Simulation summary

formula  space group  method  effective mass of holes in the c direction [m_e]
magnesium nickel chromium oxide (Mg30NiCrO32)  P4/mmm  r2SCAN+U  13